DFT results

## amorphous InGaZnO4, O atom (of a hydroxyl; neighbours In at 2.23 Å (which has 5 O), In at 2.28 Å (6 O), In at 2.52 Å (6 O); H at 0.974 Å; 0.97 Å from the defect) at interstitial H (charge +1; as a hydroxyl; nearest metals In at 2.4 Å, In at 2.6 Å, Ga at 2.9 Å, In at 3.0 Å and Ga at 3.1 Å), 1 eV broadening, energy scale calibrated to ZnO's measured peak
r²SCAN with a full core hole results
remark: not checked against measurements; a learned potential made the glass
σ_peak (O K-edge absorption, 1st of 2 peaks): 1.75 Mb
cross section at the 2nd of 2 maxima in the O K-edge NEXAFS: 0.82 Mb